Simulation summary

Within PBEsol, Co2 Fe2 Ni2 Pd1 Pt1 (space group Pmmm, #47) (2:2 superlattice) is found to have a density ρ of 11.37 g/cm^3, a mean distance to the closest neighbouring atom of 2.534 Å, a unit-cell edge length a of 3.573 Å, a lattice parameter b of 3.595 Å, a lattice parameter c of 14.75 Å and an avg. distance from Pd to its 12 NNs of 2.557 Å.
Al2LaSbO6 (space group P4/mmm) (1 + 1 superlattice) was studied in r2SCAN, where its density ρ equals 6.427 g/cm^3, its mean distance to the closest neighbouring atom equals 2.027 Å, its unit-cell edge length a equals 3.760 Å, its lattice parameter c equals 7.506 Å, its avg. distance from La to its 12 NNs equals 2.665 Å and its avg. distance from Sb to its 12 NNs equals 2.649 Å.
S1 Se1 Te2 V1 W1 (space group P3m1, #156) (2:2 superlattice) was studied in PBE+D3(BJ), where its density ρ equals 7.977 g/cm^3, its mean distance to the closest neighbouring atom equals 2.531 Å, its unit-cell edge length a equals 3.359 Å, its lattice parameter c equals 25.61 Å, its avg. distance from S to its 3 NNs equals 2.388 Å and its avg. distance from Se to its 3 NNs equals 2.501 Å.
ordered In0.25Ga0.75As0.5Sb0.25P0.25 (space group Pm, #6) (2:2 superlattice) was studied in PBEsol, where its density ρ equals 5.253 g/cm^3, its mean distance to the closest neighbouring atom equals 2.466 Å, its unit-cell edge length a equals 7.131 Å, its lattice parameter b equals 4.104 Å, its lattice parameter c equals 13.54 Å and its conventional unit cell angle β equals 90.15 degrees.
Ag1 Cu1 Ga2 O4 (space group P3m1, #156) (2:2 superlattice) was studied in LDA, where its density ρ equals 6.439 g/cm^3, its mean distance to the closest neighbouring atom equals 1.898 Å, its unit-cell edge length a equals 3.117 Å, its lattice parameter c equals 22.97 Å, its avg. distance from Ag to its 4 NNs equals 2.266 Å and its avg. distance from Cu to its 4 NNs equals 1.999 Å.
In experiments on AgAlS2 (I-42d), the density is 3.94 g/cm³ (chalcopyrite) and a = 5.7 Å (chalcopyrite, 300 K). chalcopyrite AgAlS2 was studied in PBEsol, where its density ρ equals 3.995 g/cm^3, its mean distance to the closest neighbouring atom equals 2.324 Å, its unit-cell edge length a equals 5.627 Å, its lattice parameter c equals 10.45 Å and its avg. distance from S to its 4 NNs equals 2.386 Å.
Measurements on N1 Zr1 (cubic, Fm-3m) find a density of 7.32 g/cm³ (293 K). N1 Zr1 (space group P63/mmc, #194) was studied in PBEsol, where its density ρ equals 7.113 g/cm^3, its mean distance to the closest neighbouring atom equals 2.311 Å, its unit-cell edge length a equals 3.168 Å, its lattice parameter c equals 5.652 Å and its avg. distance from Zr to its 6 NNs equals 2.311 Å.
Ge2 Pd1 Pt1 (space group Pmc21, #26) (1:1 superlattice) was studied in PBE, where its density ρ equals 11.10 g/cm^3, its mean distance to the closest neighbouring atom equals 2.511 Å, its unit-cell edge length a equals 3.684 Å, its lattice parameter b equals 6.245 Å, its lattice parameter c equals 5.812 Å and its avg. distance from Pd to its 10 NNs equals 2.766 Å.
B2 Co1 Fe1 (space group Pbcm, #57) (2:2 superlattice) was studied in PBE (remark: not the ground state), where its density ρ equals 7.196 g/cm^3, its mean distance to the closest neighbouring atom equals 1.976 Å, its unit-cell edge length a equals 5.665 Å, its lattice parameter b equals 7.349 Å, its lattice parameter c equals 3.025 Å and its avg. distance from Co to its 7 NNs equals 2.117 Å.
As measured, GeO2 (P42/mnm) has a density of 6.24 g/cm³ (tetragonal) and a = 4.4, c = 2.87 Å (C4 (rutile) type). rutile GeO2 was studied in PBEsol, where its density ρ equals 6.144 g/cm^3, its mean distance to the closest neighbouring atom equals 1.885 Å, its unit-cell edge length a equals 4.426 Å, its lattice parameter c equals 2.887 Å and its avg. distance from Ge to its 6 NNs equals 1.896 Å.
Within PBE, Ge1 La1 Si1 (space group I-4m2, #119) (1:1 superlattice) is found to have a density ρ of 5.751 g/cm^3, a mean distance to the closest neighbouring atom of 2.713 Å, a unit-cell edge length a of 4.284 Å, a lattice parameter c of 15.08 Å, an avg. distance from Si to its 3 NNs of 2.450 Å and an avg. distance from Ge to its 3 NNs of 2.536 Å.
Within r2SCAN, ordered Hg0.5Zn0.5Se0.5Te0.25S0.25 (space group P3m1, #156) (2:2 superlattice) is found to have a density ρ of 6.650 g/cm^3, a mean distance to the closest neighbouring atom of 2.509 Å, a unit-cell edge length a of 4.189 Å, a lattice parameter c of 27.92 Å, an avg. distance from Te to its 4 NNs of 2.740 Å and an avg. distance from S to its 4 NNs of 2.516 Å.
Mg1 O3 Sn1 (space group Cm, #8) was studied in PBEsol, where its density ρ equals 5.703 g/cm^3, its mean distance to the closest neighbouring atom equals 2.023 Å, its unit-cell edge length a equals 13.47 Å, its lattice parameter b equals 3.190 Å, its lattice parameter c equals 5.177 Å and its conventional unit cell angle β equals 90.30 degrees.
Ba2 O6 Pb1 Zr1 (space group P4/mmm, #123) (1:1 superlattice) was studied in PBE, where its density ρ equals 7.082 g/cm^3, its mean distance to the closest neighbouring atom equals 2.298 Å, its unit-cell edge length a equals 4.287 Å, its lattice parameter c equals 8.536 Å, its avg. distance from Zr to its 6 NNs equals 2.122 Å and its avg. distance from Pb to its 6 NNs equals 2.159 Å.
Experiment gives TiAl (tetragonal P4/mmm) a = 2.826, c = 4.074 Å (phase in multiphase Dy-doped Ti-Al alloy, XRD Rietveld refinement). Experiment gives TiAl (γ, tetragonal, P4/mmm) a density of 3.84 g/cm³. Within PBEsol, gamma-TiAl (space group P4/mmm, #123) (1:1 superlattice) is found to have a density ρ of 3.942 g/cm^3, a mean distance to the closest neighbouring atom of 2.797 Å, a unit-cell edge length a of 2.797 Å, a lattice parameter c of 4.031 Å, an avg. distance from Al to its 12 NNs of 2.815 Å and an avg. distance from Ti to its 12 NNs of 2.815 Å.
Within rev-vdW-DF2, WMoSeSTe2 (space group P3m1) (1 + 1 superlattice) is found to have a density ρ of 8.127 g/cm^3, a mean distance to the closest neighbouring atom of 2.572 Å, a unit-cell edge length a of 3.381 Å, a lattice parameter c of 13.33 Å, an avg. distance from Se to its 3 NNs of 2.544 Å and an avg. distance from S to its 3 NNs of 2.447 Å.
Ag4 Se4 Ti1 (space group I-42m, #121) was studied in PBEsol, where its density ρ equals 6.153 g/cm^3, its mean distance to the closest neighbouring atom equals 2.517 Å, its unit-cell edge length a equals 6.080 Å, its lattice parameter c equals 11.61 Å and its avg. distance from Se to its 5 NNs equals 2.572 Å.
N6 Nb1 Ti2 W1 Zr2 (space group P3m1, #156) (1:1 superlattice) was studied in PBEsol, where its density ρ equals 8.496 g/cm^3, its mean distance to the closest neighbouring atom equals 2.160 Å, its unit-cell edge length a equals 3.083 Å, its lattice parameter c equals 15.18 Å, its avg. distance from Nb to its 6 NNs equals 2.195 Å and its avg. distance from W to its 6 NNs equals 2.158 Å.
Within PBEsol, Hf1 Mo1 O8 V2 (space group C222, #21) (2:2 superlattice) is found to have a density ρ of 5.835 g/cm^3, a mean distance to the closest neighbouring atom of 1.934 Å, a unit-cell edge length a of 5.454 Å, a lattice parameter b of 9.676 Å, a lattice parameter c of 10.88 Å and an avg. distance from Mo to its 6 NNs of 1.950 Å.
SrSeS (space group Cmme) (2 + 2 superlattice) was studied in r2SCAN, where its density ρ equals 3.788 g/cm^3, its mean distance to the closest neighbouring atom equals 2.538 Å, its unit-cell edge length a equals 5.828 Å, its lattice parameter b equals 10.26 Å, its lattice parameter c equals 11.65 Å and its average nearest-neighbor distance for sulfur atoms equals 2.136 Å.
Within PBEsol, Fe1 Mn1 Pb4 Se4 Te2 (space group P3m1, #156) (1:1 superlattice) is found to have a density ρ of 8.038 g/cm^3, a mean distance to the closest neighbouring atom of 2.878 Å, a unit-cell edge length a of 4.154 Å, a lattice parameter c of 20.88 Å, an avg. distance from Mn to its 6 NNs of 2.799 Å and an avg. distance from Fe to its 6 NNs of 2.743 Å.
Al1 Ga1 In1 N2 Sb1 (space group Cm, #8) (1:1 superlattice) was studied in PBEsol, where its density ρ equals 5.970 g/cm^3, its mean distance to the closest neighbouring atom equals 2.141 Å, its unit-cell edge length a equals 6.128 Å, its lattice parameter b equals 12.13 Å, its lattice parameter c equals 6.118 Å and its conventional unit cell angle β equals 117.9 degrees.
Al4 Cu2 Ni1 Rh1 (space group Pmm2, #25) was studied in r2SCAN, where its density ρ equals 6.469 g/cm^3, its mean distance to the closest neighbouring atom equals 2.519 Å, its unit-cell edge length a equals 2.950 Å, its lattice parameter b equals 4.145 Å, its lattice parameter c equals 8.325 Å and its avg. distance from Cu to its 8 NNs equals 2.562 Å.
Within PBE, ordered Al0.5In0.25Ga0.25P0.5As0.5 (space group R3m, #160) (2:2 superlattice) is found to have a density ρ of 3.960 g/cm^3, a mean distance to the closest neighbouring atom of 2.430 Å, a unit-cell edge length a of 4.068 Å, a lattice parameter c of 79.06 Å, an avg. distance from Ga to its 4 NNs of 2.467 Å and an avg. distance from In to its 4 NNs of 2.564 Å.
Al1 Ga1 In2 N6 Sc2 (space group Cm, #8) (2:2 superlattice) was studied in PBE, where its density ρ equals 5.023 g/cm^3, its mean distance to the closest neighbouring atom equals 2.006 Å, its unit-cell edge length a equals 5.944 Å, its lattice parameter b equals 10.34 Å, its lattice parameter c equals 10.76 Å and its conventional unit cell angle β equals 90.17 degrees.
Within PBE, ordered In0.5Al0.5As0.25P0.25Sb0.5 (space group Pmm2, #25) (1:1 superlattice) is found to have a density ρ of 4.564 g/cm^3, a mean distance to the closest neighbouring atom of 2.584 Å, a unit-cell edge length a of 4.301 Å, a lattice parameter b of 4.362 Å, a lattice parameter c of 12.28 Å and an avg. distance from As to its 4 NNs of 2.610 Å.
Within PBE, ordered InSb0.5As0.5 (space group P3m1, #156) (2:2 superlattice) is found to have a density ρ of 5.359 g/cm^3, a mean distance to the closest neighbouring atom of 2.746 Å, a unit-cell edge length a of 4.529 Å, a lattice parameter c of 14.87 Å, an avg. distance from Sb to its 4 NNs of 2.835 Å and an avg. distance from As to its 4 NNs of 2.726 Å.
Within PBEsol, MoWN2 (space group P3m1) (4 + 4 superlattice) is found to have a density ρ of 12.87 g/cm^3, a mean distance to the closest neighbouring atom of 2.150 Å, a unit-cell edge length a of 2.836 Å, a lattice parameter c of 22.80 Å, an avg. distance from Mo to its 6 NNs of 2.168 Å and an avg. distance from W to its 6 NNs of 2.174 Å.
Within PBE, Al1 In1 Mn1 Ni1 (space group P4/mmm, #123) (4:4 superlattice) is found to have a density ρ of 7.268 g/cm^3, a mean distance to the closest neighbouring atom of 2.639 Å, a unit-cell edge length a of 2.928 Å, a lattice parameter c of 27.23 Å, an avg. distance from Al to its 13 NNs of 2.701 Å and an avg. distance from In to its 13 NNs of 2.900 Å.